Computed values

We ran ωB97M-V//ωB97X-D3(BJ) on the reactant complex of the gas-phase protolysis BCl3 + CH3CH2OH → BCl2OCH2CH3 + HCl (singlet) (remark: not checked against measurements) and found that its enthalpy at 298 K relative to the separated reactants is -57.0 kJ/mol.
We ran ωB97M-V//ωB97X-D3(BJ) on the reactant complex of the gas-phase oxidative addition Ru(dmbd)(CO)2 + HF → RuH(dmbd)F(CO)2 (singlet; dmbd: 2,3-dimethylbutadiene) (remark: not checked against measurements) and found that its enthalpy at 298 K relative to the separated reactants is -28.0 kJ/mol.